* SnInNi (P4mm, #99), at 4 GPa: AM05 (remark: doubtful) density of states within about 0.2 eV of the Fermi energy 0.380 states/eV per atom
* hexagonal tungsten monocarbide: MS1 density of states within about 0.2 eV of the Fermi energy 0.139 states/eV per atom
* Co<sub>3</sub>FeB<sub>4</sub> (Pm, #6), -2.25% uniaxial strain along [010]: GGA-PBEsol density of states within about 0.2 eV of the Fermi energy 0.536 states/eV per atom, spin polarization near the Fermi level -40.21 %, max. atomic spin moment m<sub>s</sub> 0.870 Bohr magnetons, strain energy per atom 3.982 meV per atom, applied uniaxial stress (σ > 0 for tension) -7.537 GPa
* Ir<sub>3</sub>FeV<sub>2</sub> (Cmmm, #65): TM (remark: doubtful) density of states within about 0.2 eV of the Fermi energy 0.648 states/eV per atom, spin polarization near the Fermi level -28.91 %, max. atomic spin moment m<sub>s</sub> 2.179 Bohr magnetons
* SrAg2Pd (Cmcm): r²SCAN density of states within about 0.2 eV of the Fermi energy 0.308 states/eV per atom
* TaW4Cr4 (I4/mmm), +2% biaxial strain in the (001) plane: HSEsol density of states within about 0.2 eV of the Fermi energy 0.380 states/eV per atom, strain energy per atom 19.57 meV per atom, average in-plane stress (tensile positive) 11.10 GPa
* U2NiZnSn2 (P-6m2), +2% biaxial strain in the (0001) plane: PBEsol+SOC density of states within about 0.2 eV of the Fermi energy 1.529 states/eV per atom, max. atomic spin moment m<sub>s</sub> 2.165 Bohr magnetons, maximum magnitude of the site-projected orbital moment 1.049 Bohr magnetons
* ZnSnPbTe<sub>3</sub> (I4mm, #107): DFT-LDA density of states within about 0.2 eV of the Fermi energy 0.201 states/eV per atom
* Pt<sub>2</sub>Zr<sub>3</sub>Si<sub>4</sub> (C2/m, #12), +1.5% biaxial strain in the (010) plane, other dimensions held: GGA-PBEsol density of states within about 0.2 eV of the Fermi energy 0.303 states/eV per atom, strain energy per atom 8.476 meV per atom, average in-plane stress (tensile positive) 5.297 GPa
* GaIn<sub>3</sub>Te<sub>3</sub>Se (Cm, #8), +0.75% uniaxial strain along [010]: DFT-LDA density of states within about 0.2 eV of the Fermi energy 0.417 states/eV per atom
* Al<sub>2</sub>MnV (P4/mmm, #123): OFR2 density of states within about 0.2 eV of the Fermi energy 0.690 states/eV per atom, spin polarization near the Fermi level 6.52 %, max. atomic spin moment m<sub>s</sub> 2.423 Bohr magnetons
* Nb<sub>2</sub>Hf<sub>3</sub>C<sub>3</sub>N<sub>2</sub> (I4/mmm, #139): r²SCAN density of states within about 0.2 eV of the Fermi energy 0.318 states/eV per atom, Voigt–Reuss–Hill shear modulus 190.1 GPa, aggregate Young's modulus Y (VRH) 464.0 GPa, elastic modulus C<sub>11</sub> 538.3 GPa, elastic modulus C<sub>12</sub> 193.6 GPa, elastic modulus C<sub>13</sub> 118.7 GPa
* SnV (P6/mmm, #191), -2% biaxial strain in the (10-10) plane: r²SCAN density of states within about 0.2 eV of the Fermi energy 0.726 states/eV per atom, strain energy per atom 12.64 meV per atom, average in-plane stress (tensile positive) -5.212 GPa
* Rh<sub>7</sub>Ti (Fm-3m, #225), -1% biaxial strain in the (110) plane: r2SCAN+SOC (remark: doubtful: the k-mesh, or the interpolation on it, may be too coarse) density of states within about 0.2 eV of the Fermi energy 0.828 states/eV per atom
* Ag<sub>2</sub>Te<sub>3</sub> (Fdd2, #43): PBEsol+D3 density of states within about 0.2 eV of the Fermi energy 0.120 states/eV per atom
* BiZrLu (P4/nmm, #129): HSE density of states within about 0.2 eV of the Fermi energy 0.619 states/eV per atom
* Si<sub>2</sub>Se<sub>3</sub> (P-31m, #162): LDA (VWN) density of states within about 0.2 eV of the Fermi energy 0.388 states/eV per atom
* Sn<sub>2</sub>Rh (I4/mcm, #140), +2% biaxial strain in the (110) plane, other dimensions held: r²SCAN density of states within about 0.2 eV of the Fermi energy 0.403 states/eV per atom, average in-plane stress (tensile positive) 4.936 GPa
* BiLaS (P4/nmm, #129), -1.6% biaxial strain in the (001) plane: r²SCAN (remark: doubtful: the k-mesh, or the interpolation on it, may be too coarse) density of states within about 0.2 eV of the Fermi energy 0.081 states/eV per atom
* InCo<sub>3</sub>AuNi (P-6m2, #187): LAK density of states within about 0.2 eV of the Fermi energy 0.536 states/eV per atom, spin polarization near the Fermi level -42.94 %, max. atomic spin moment m<sub>s</sub> 2.070 Bohr magnetons
* CdCoRhTi (F-43m, #216): EV93 density of states within about 0.2 eV of the Fermi energy 0.290 states/eV per atom, Fermi velocity averaged over the Fermi surface 3.353 10⁵ m/s
* V<sub>2</sub>Ti<sub>2</sub>SiGe (I4mm, #107), on the lattice of Hf2V2SiGe: GAM density of states within about 0.2 eV of the Fermi energy 0.619 states/eV per atom
* Cu<sub>3</sub>CoSc<sub>4</sub> (Pmm2, #25): r²SCAN density of states within about 0.2 eV of the Fermi energy 0.717 states/eV per atom
* ZrPt6Ag (P4/mmm), -2.4% biaxial strain in the (001) plane: SCAN density of states within about 0.2 eV of the Fermi energy 0.769 states/eV per atom
* Hf3Pd2Al3 (P-62m): r2SCAN+rVV10 density of states within about 0.2 eV of the Fermi energy 0.531 states/eV per atom
* Mo<sub>4</sub>Ti (C2/m, #12), +2% biaxial strain in the (010) plane: r²SCAN density of states within about 0.2 eV of the Fermi energy 0.604 states/eV per atom, strain energy per atom 12.58 meV per atom, average in-plane stress (tensile positive) 6.515 GPa
* NiZn<sub>7</sub>Pt (Fmm2, #42), on the lattice of PtZn7Ag: HSEsol density of states within about 0.2 eV of the Fermi energy 0.263 states/eV per atom
* Ni2CuSe6 (C2/m), -1% uniaxial strain along [010]: r²SCAN (remark: doubtful: it relaxed to a cell whose proportions differ from the given one's by over 8%) density of states within about 0.2 eV of the Fermi energy 0.426 states/eV per atom, strain energy per atom 0.706 meV per atom, applied uniaxial stress (σ > 0 for tension) -1.211 GPa
* InNi<sub>2</sub>PdSb (P3m1, #156), +3% biaxial strain in the (0001) plane, other dimensions held: HSE density of states within about 0.2 eV of the Fermi energy 0.401 states/eV per atom, strain energy per atom 28.93 meV per atom, average in-plane stress (tensile positive) 8.625 GPa
* AgRu (R-3m): MS2 density of states within about 0.2 eV of the Fermi energy 1.274 states/eV per atom, Fermi velocity averaged over the Fermi surface 3.771 10⁵ m/s, total-energy difference E − E_P4/mmm -87.32 meV per atom
* AgCu2Sn4 (R-3m): r²SCAN density of states within about 0.2 eV of the Fermi energy 0.378 states/eV per atom
* Rh<sub>4</sub>CoCaP<sub>2</sub> (Immm, #71): HSE density of states within about 0.2 eV of the Fermi energy 0.394 states/eV per atom